Computed values

ScNiAs in P6̄2m, No. 189, compare: structure | BEEF-vdW against the same structure | energy above the lower-energy structure in the trial report (BEEF-vdW) 29 meV/atom